DFT results

A native O interstitial in α-quartz silicon(IV) oxide in P3₂21 (charge +1, spin 1/2, about C1 symmetry, nucleus: O with 2 Si at 1.58 to 1.64 Å, 3.34 Å from the atom with the most spin) was studied in HSE06, where its isotropic ¹⁷O hyperfine coupling a equals -1.23 MHz, its axial ¹⁷O hyperfine coupling b (A∥ = a + 2b) equals -3.03 MHz, its quadrupole coupling eQVzz/h of ¹⁷O equals -5.53 MHz, its field-gradient asymmetry η equals 0.20, its net spin on the atom (in its Voronoi cell) equals 0.015 electrons and its net p spin on the atom (in its PAW sphere) equals 0.013 electrons.
Within HSE06, an As dopant on an O site in zincite (zinc monoxide) (charge +1, spin 1, about C1 symmetry, nucleus: O with 4 Zn at 1.92 to 1.99 Å, 3.31 Å from the atom with the most spin) is found to have an isotropic ¹⁷O hyperfine coupling a of -7.78 MHz, an axial ¹⁷O hyperfine coupling b (A∥ = a + 2b) of -4.09 MHz, a quadrupole coupling eQVzz/h of ¹⁷O of -1.10 MHz, a field-gradient asymmetry η of 0.16, a net spin on the atom (in its Voronoi cell) of 0.047 electrons and a net s spin on the atom (in its PAW sphere) of 0.002 electrons.
Al on Hf's site in HfO2 in Pca21 (charge +1, spin 1, about C1 symmetry, nucleus: O with 3 Hf at 2.00 to 2.22 Å, 2.67 Å from the atom with the most spin) was studied in PBEsol on HSE06 geometries (remark: a lower, rearranged state exists; the electron may be partly the host's own), where its isotropic ¹⁷O hyperfine coupling a equals -3.66 MHz, its axial ¹⁷O hyperfine coupling b (A∥ = a + 2b) equals -6.09 MHz, its quadrupole coupling eQVzz/h of ¹⁷O equals 1.60 MHz and its net spin on the atom (in its Voronoi cell) equals 0.078 electrons.
Al on Ga's site next to interstitial O in beta-Ga2O3 in C2/m (charge -1, spin 1/2, on the Ga site with 6 O at a mean 2.00 Å, about C1 symmetry, nucleus: O with 1 Al at 1.81 Å and 2 Ga at 1.88 to 1.93 Å, 2.12 Å from the atom with the most spin) was studied in PBEsol on HSE06 geometries (remark: this charge is never the stable one), where its isotropic ¹⁷O hyperfine coupling a equals -46.8 MHz, its axial ¹⁷O hyperfine coupling b (A∥ = a + 2b) equals -34.5 MHz, its quadrupole coupling eQVzz/h of ¹⁷O equals 2.54 MHz and its net spin on the atom (in its Voronoi cell) equals 0.202 electrons.
An oxygen divacancy in alpha-aluminium oxide (charge +1, spin 1/2, about Ci symmetry, nucleus: O with 4 Al at 1.86 to 1.99 Å, 1.94 Å from the atom with the most spin, mean of 2 alike) was studied in PBEsol on HSE06 geometries, where its isotropic ¹⁷O hyperfine coupling a equals -10.1 MHz, its axial ¹⁷O hyperfine coupling b (A∥ = a + 2b) equals -3.05 MHz, its quadrupole coupling eQVzz/h of ¹⁷O equals 1.76 MHz and its net spin on the atom (in its Voronoi cell) equals 0.025 electrons.
A Cu dopant on a Zr site in m-zirconium oxide (charge +2, spin 3/2, about C1 symmetry, nucleus: O with 3 Zr at 2.08 to 2.18 Å and 1 O at 2.28 Å, 4.97 Å from the atom with the most spin) was studied in PBEsol on HSE06 geometries (remark: a lower, rearranged state exists; the ground state is unsure), where its isotropic ¹⁷O hyperfine coupling a equals -11.3 MHz, its axial ¹⁷O hyperfine coupling b (A∥ = a + 2b) equals -14.6 MHz, its quadrupole coupling eQVzz/h of ¹⁷O equals -4.01 MHz and its net spin on the atom (in its Voronoi cell) equals 0.282 electrons.
A defect pair of a Ga monovacancy and a W dopant on an In site in indium gallium zinc oxide in P2/m (Ga and Zn ordered in rows, charge +2, spin 1, on the In site with 6 O at a mean 2.19 Å, about C1 symmetry, nucleus: O with 2 Zn at 1.96 to 1.97 Å and 1 Ga at 2.16 Å, with the most spin) was studied in DD-PBE0 on HSE06 geometries, where its isotropic ¹⁷O hyperfine coupling a equals -24.4 MHz, its axial ¹⁷O hyperfine coupling b (A∥ = a + 2b) equals -64.7 MHz, its quadrupole coupling eQVzz/h of ¹⁷O equals -14.6 MHz and its net spin on the atom (in its Voronoi cell) equals 0.888 electrons.
Cu on Hf's site in HfZrO4 in Pc (polar orthorhombic phase, Hf and Zr in alternate (001) planes, charge +1, spin 2, about C1 symmetry, nucleus: O with 1 Cu at 1.94 Å and 2 Zr at 2.04 to 2.16 Å, 1.94 Å from the atom with the most spin) was studied in r2SCAN on HSE06 geometries (remark: this charge is never the stable one; a lower, rearranged state exists; in a test radical the isotropic part was over 25% off the all-electron value), where its isotropic ¹⁷O hyperfine coupling a equals -16.2 MHz and its axial ¹⁷O hyperfine coupling b (A∥ = a + 2b) equals -9.68 MHz.